Calculated properties

formula  symmetry  system  functional  remark  result
Br-terminated Si(100)-(2×1) (one Br per dimer atom)  -  one impact of a neutral 5 eV F atom, normal incidence, aim point 0.1 Å from the highest-lying Si, line–atom distances 0.77 Å (Br, 2.1 Å above top) and 0.10 Å (Si, at top), 0 K slab, depth = distance below the highest host atom, negative when above  r2SCAN molecular dynamics  one trajectory, not a mean  potential energy change at 160.3 fs 1.75 eV; potential energy change at 538.3 fs 0.67 eV
Sb-for-Ta substitution in amorphous TaC  -  mean value over the sites sampled  PBEsol on r2SCAN geometries  not checked against measurements; a learned potential made the glass  substitutional defect formation energy (bulk Sb and bulk Ta reservoirs) 4.15 eV
rutile GeO2  P42/mnm  Tc on Ge's site, charge +1, spin 1, about C2h symmetry, nucleus: Ge with 6 O at 1.87 to 1.95 Å, 3.48 Å from the atom with the most spin, mean of 2 alike  r2SCAN on HSE06 geometries  the ground state is unsure  ⁷³Ge NQCC (eQV_zz/h) 18.0 MHz; atomic spin population (Voronoi partitioning) 0.004 electrons
amorphous In-Zn oxide (In:Zn = 1:5)  -  O atom (bonded to 2 In and 2 Zn; 3.27 Å from the defect) at an O vacancy holding one H (charge +1; as H on metal; the missing O was bonded to 1 In and 3 Zn; nearest metals Zn at 2.0 Å, Zn at 2.2 Å, In at 2.6 Å, Zn at 2.7 Å and Zn at 3.2 Å)  LAK on r2SCAN geometries  such values missed their lab check; a learned potential made the glass  ¹⁷O quadrupole coupling constant (C_Q) -2.27 MHz
otherwise clean Si0.5Ge0.5(001)-2×1, strained to the lattice of Si (−2.0%)  -  reaction AlCl2* → AlCl* + Cl* (decomposition of an adsorbed fragment; the group's Cl moves to a surface Si atom that is two bonds from its site, and its Al atom bonds to a surface Si atom that is bonded to its site) at the two atoms of one dimer (Si-AlCl2 and Si-Cl), 2.36 nm² cell  r2SCAN+rVV10  one random arrangement of the alloy; the surface rearranged as it relaxed  ZPE correction to the barrier 0.00 eV; ZPE correction to the reaction energy 0.01 eV
CHCHCCH* → CHCCHC* + H* on Rh(100)  -  -  rev-vdW-DF2  -  d(C–H) at the transition state for the bond being cleaved 1.58 Å; absolute value of the transition-state imaginary frequency, frozen slab 768 cm^-1; Q_ads^TS (Bader, net) -0.60 e; zero-point energy correction to the forward activation energy -0.14 eV
hydroxylated (010) face of beta-Ga2O3 bearing 5.8 terminal and 5.8 bridging OH groups per square nanometer  -  surface O atom (bonded to H and Ga, and to Zr of the adsorbate; 0.2 Å below the adsorbate-free surface's top heavy atom) beside the adsorbed product of the step O-H* + ZrCp(NMe2)3 → O-Zr(C5H5)(NMe2)2* + HNMe2, areal coverage of 0.73 per square nanometer  r2SCAN ΔSCF on r2SCAN+rVV10 geometries  its lab check passed, but had no case like this; the product may have lower forms  O 1s binding energy (referenced to the vacuum level of the adsorbate-free surface, calibrated to one measured line) 537.23 eV; ΔBE(O 1s) vs. the substrate peak 1.49 eV; initial-state contribution to the O 1s core-level shift relative to the substrate peak 0.70 eV; final-state contribution to the O 1s core-level shift relative to the substrate peak 0.79 eV
SiO2(101) (α-cristobalite, single SiOH: 4.9 nm⁻²)  -  O atom (in C5H5MgO3; bonded to 2 O) of the adsorbed product of the step O-Mg(C5H5)* + O3 → O-Mg(C5H5O3)* (earlier: MgCp2 binds at O-H and loses Cp as CpH), areal coverage of 0.61 per square nanometer  r2SCAN on r2SCAN+rVV10 geometries  the product may have lower forms; less sure, as electrons probably drifted into a level that the hole pulls down  net Bader charge of the core-ionized oxygen atom, core-hole charge included 0.00 e; number of electrons gained by the adsorbate on core-hole formation from Bader analysis, which overestimates the charge transfer 0.07
amorphous indium gallium zinc oxide with an atomic ratio of In:Ga:Zn = 1:4:1  -  Ga atom (bonded to 4 O at 1.82 to 1.89 Å) (the lower in coupling of 2 such), defect-free quenched configuration #3  HSE06 on r2SCAN geometries  such values missed their lab check; a learned potential made the glass  C_Q(⁷¹Ga) -18.3 MHz
the reaction SiCl2N(CH3)2* → SiClN(CH3)2* + Cl* on Si-terminated HfSi(210) (axes b < c < a)  -  -  harmonic transition-state theory on RPBE//rev-vdW-DF2  -  log10 k_fwd (s⁻¹) at 200 °C 12.5; log10 k_fwd (s⁻¹) at 300 °C 12.5; log10 k_fwd (s⁻¹) at 400 °C 12.5; 300 °C reverse rate constant per site at unit coverages, log10(k/s⁻¹) 7.2
zircon-type O4SiZr  -  Y–La complex (YZr–LaZr), charge 0, spin 1, about C1 symmetry, nucleus: O with 1 Si at 1.65 Å and 2 Zr at 2.18 to 2.30 Å, 2.27 Å from the atom with the most spin  HSE06  the defect's images may have set the spin's place  a_iso(¹⁷O) -25.4 MHz; ¹⁷O anisotropic hfi parameter (A∥ − a)/2 -25.5 MHz; e²qQ/h for ¹⁷O 3.70 MHz; asymmetry of the EFG tensor 0.82; atomic spin population (Voronoi partitioning) 0.304 electrons; s contribution to the site's PAW-sphere spin magnetisation 0.008 electrons
α-Al2O3  -  Cl–Ca complex (ClO–CaAl), charge +2, spin 1, about C1 symmetry, nucleus: O with 3 Al at 1.85 to 1.93 Å, 1 Ca at 2.09 Å and 1 O at 2.11 Å, 2.11 Å from the atom with the most spin  DD-PBE0 on HSE06 geometries  -  a_iso(¹⁷O) -41.1 MHz; ¹⁷O anisotropic hfi parameter (A∥ − a)/2 -30.0 MHz; e²qQ/h for ¹⁷O -5.29 MHz; atomic spin population (Voronoi partitioning) 0.351 electrons
wurtzite AlN  #186  Au dopant on an Al site (AuAl), charge +1, spin 3/2, about C3v symmetry, nucleus: Al with 4 N at 1.87 to 1.91 Å, 3.15 Å from the atom with the most spin, mean of 3 alike  DD-PBE0 on HSE06 geometries  -  ²⁷Al nuclear quadrupole coupling constant (NQCC) 5.27 MHz; atomic spin population (Voronoi partitioning) 0.004 electrons
H* on Si-terminated NiSi2(111) with Ni preadsorbed at a coverage of 15.6 nm⁻²  -  1.15 nm² of surface per periodic cell  rev-vdW-DF2  -  Bader net charge Q_ads -0.36 e; change in work function due to adsorption 0.01 eV; ω_max of the adsorbate (harmonic) 1523 cm^-1
CTa  #225  vacancy-assisted Pd migration, C-site substitutional–vacancy pair, vacancy also on the C site  RPBE on r2SCAN geometries  not checked against measurements  solute–vacancy binding energy (positive = attractive) 0.14 eV
a free-standing (-111) film of 8 cation layers cut from monoclinic (P21/c) HfO2  -  with 4 × (O replaced by 2 F) on each face per 44 Å² cell  r2SCAN+rVV10  not checked against measurements  in-plane surface stress τ in the direction of the 6.69 Å cell vector (positive in tension) -0.28 N/m; surface stress in the in-plane direction orthogonal to the 6.69 Å edge of the surface cell (positive values tensile) -1.33 N/m; shear surface stress abs(f12) (axis 1 along the 6.69 Å lattice vector) 0.58 N/m
adsorbate-free Cu(110) surface  -  ordered monolayer of the phosphonic acid C12H27O3P (R-PO(OH)2 → RPO3H* + ½ H2, R = dodecyl)  r2SCAN+rVV10 on rev-vdW-DF2 geometries  this kind of calculation missed its lab check  grafting density σ with minimum energy per molecule (σ = 3.19, 3.72 or 4.46) 4.46 molecules/nm²
gaseous CrO2(NH2NH)Cl  -  -  ωB97X-D3(BJ)  -  permanent dipole moment 6.26 D
hydroxyl-terminated hexagonal La2O3(0001) with a surface OH density of 10.0 nm⁻²  -  surface O atom (bonded to H and 2 La, and to Zn of the adsorbate; level with the adsorbate-free surface's top heavy atom; one of 3 alike) beside the adsorbed product of the step O-H* + ZnEt2 → O-ZnEt* + C2H6, areal coverage of 0.83 per square nanometer  HSE06 ΔSCF on r2SCAN+rVV10 geometries  its lab check passed, but had no case like this; one of several forms of this termination; the surface is metastable, as it has a lower form; the substrate's O line converged slowly; the product may have lower forms; a little less sure, as it converged slowly  ΔBE(O 1s) vs. the substrate peak 2.91 eV
an extra Na atom in amorphous HfSiO4  -  charge +1, mean over cells' lowest sites  r2SCAN  this method missed its lab check; a learned potential made the glass  shortest Na–X distance (X = any atom) 2.23 Å
Si2Ti  #63  C interstitial migration, ∥ [001] (fastest axis), P_CH4 = P_H2 = 1 bar, dilute behavior assumed, formation of compound phases excluded  r2SCAN+rVV10 + harmonic transition-state theory on rescaled r2SCAN geometries and vibrations  not checked against measurements  log₁₀ of the permeability Φ (atoms m⁻¹ s⁻¹) at 100 °C -39.7; log₁₀ of the permeability Φ (atoms m⁻¹ s⁻¹) at 400 °C -9.6; log₁₀ of the permeability Φ (atoms m⁻¹ s⁻¹) at 800 °C 4.6
CH3OH(ads) → CH3(ads) + OH(ads) on O-covered Ir(111), initial O coverage 9.7 atoms nm⁻²  -  1.03 nm² of surface per periodic cell  harmonic transition-state theory on rev-vdW-DF2  this method missed its lab check on clean surfaces' barriers; the layer rearranges into a higher form than its reference, and a lower one may exist; the barrier may be too high, as the path starts above the reactants' lowest state; the search may have missed a lower arrangement of the layer  log10 k_fwd (s⁻¹) at 200 °C -10.3; log10 k_fwd (s⁻¹) at 300 °C -6.1; log10 k_fwd (s⁻¹) at 400 °C -3.2; 300 °C reverse rate constant per site at unit coverages, log10(k/s⁻¹) -1.2
Re  P63/mmc  free-standing 1.91 nm thick (10-10) film, 16 atomic layers, both faces Re-terminated and cut 0.80 Å above the next layer  RPBE on rescaled r2SCAN geometries  this method missed its lab check on elements' work functions  work function Φ 4.56 eV
non-crystalline In-Ga oxide of metal composition In:Ga = 1:1  -  In atom (bonded to 6 O; 3.76 Å from the defect) at interstitial H (charge +1; as a hydroxyl; nearest metals Ga at 2.5 Å, In at 2.7 Å, In at 2.7 Å, Ga at 2.8 Å and In at 3.1 Å)  r2SCAN  not checked against measurements; a learned potential made the glass; without the cell's charged background, about 0.2 eV higher per unit of positive charge; with the core hole its sign may differ  initial-state In 1s core-level binding energy shift relative to the In average in the defect-free film -0.05 eV; defect-induced initial-state shift in the In 1s binding energy of the same atom -0.03 eV
alpha-GaN  -  P–Mn complex (PN–MnGa), q = +2, S = 1, approx. C3v  DD-PBE0 on HSE06 geometries  -  total spin population on the Ga atoms 0.10 electrons; total spin population on the Mn atoms 2.19 electrons; total spin population on the N atoms -0.19 electrons; total spin population on the P atoms -0.09 electrons
diamond-cubic Ge  Fd-3m  As on Ge's site next to a vacancy of Ge, at the measured lattice, charge 0, spin 1/2, about Cs symmetry, nucleus: Ge with 3 Ge at 2.47 to 2.48 Å, with the most spin  PBEsol on HSE06 geometries  probably depends on the cell's size; sensitive to the k-mesh  atomic spin population (Voronoi partitioning) 0.191 electrons
interstitial oxygen near the interface between amorphous Al2O3 and the underlying amorphous In3GaZn2O8  -  2.7 Å into the amorphous In3GaZn2O8 from interface 1, bonded to 1 In + 1 O + 1 Zn at charge +1, bonded to 2 Ga + 1 In at charge -2  TASK  one site in one model; shallow levels aren't counted; the defect moves or rebonds away from this site; its depth differs with its charge  stable defect charge at EF − EV = 0, with EV that of a-In3GaZn2O8 1 e; stable charge state at the CBM of amorphous In3GaZn2O8 -2 e
CH2* on p-cymene-precovered Ru(0001) (0.6 cymene/nm²)  -  1.59 nm² cell, cymene: p-cymene  RPBE//rev-vdW-DF2  the same calculation in rev-vdW-DF2 missed its lab check on clean surfaces; the clean surface's cell may differ in width  E_ads − E_ads(clean surface), positive if weaker 0.08 eV
non-crystalline Ga-Zn oxide of metal composition Ga:Zn = 5:1  -  Ga atom (bonded to 4 O; 2.80 Å from the defect) at an O vacancy with one H 2.4 Å away (charge -1; as H on metal; the missing O was bonded to 2 Ga and 1 Zn; the metals nearest to the vacant site are Ga at 1.5 Å, Zn at 1.7 Å, Ga at 2.1 Å, Ga at 2.6 Å and Ga at 2.9 Å)  HSE06 on r2SCAN geometries  such values missed their lab check; a learned potential made the glass; metals trap two of the electrons  C_Q(⁷¹Ga) -24.0 MHz
cubic O3Y2  #206  Sn dopant on an Y site (SnY), Y site with O coordination number 6 and average bond distance 2.28 Å, supercell moment 1 μB for charge -2, 0 μB for charge -3  DD-r2SCAN  one charge is never the lowest (negative U); such barriers missed their lab check, and real ones can be far lower  classical electron-capture energy barrier from the crossing of the configuration-coordinate curves, initial charge -2 0.01 eV; electron capture barrier from Marcus theory (initial charge state -2) 0.01 eV
aqueous reaction TiF3-OSi(OH)3 + F⁻ (Ti–O cleavage, Ti silicate cluster model)  -  extra explicit waters: 3, etchant: 1 M, path: new group binds to the metal first  ωB97M-V/SMD//B3LYP-D4  this method missed its lab check; the change with temperature is unreliable; the metal has fewer neighbors than in many solids, so may react far more easily than its film; the metal may hold too few waters; ωB97M-V's barriers on metals are below measured ones; forms with a further bridge, which can be much lower, were left out  ΔG‡ at 80 °C (maximum rise in G from the reactants or any prior minimum) 38.5 kJ mol⁻¹; log10 of the pseudo-first-order Eyring rate constant per bond in s⁻¹ at 80 °C and 1 mol/L etchant 7.2
reaction Rh(CH2CHCH2)(CO)2* → Rh(CH2CHCH)(CO)2* + H* on Si-terminated MnP-type RhSi(011) (axes b < a < c) precovered with 7.6 Cl per nm²  -  1.58 nm² of surface per periodic cell  RPBE//rev-vdW-DF2  the layer rearranges into a higher form than its reference, and a lower one may exist; the barrier may be too low, as DFT didn't follow the whole path  transition-state level on the energy profile, with the gas-phase reactant as zero 2.87 eV; ΔETS relative to the clean surface (gas-phase reference for both) 2.69 eV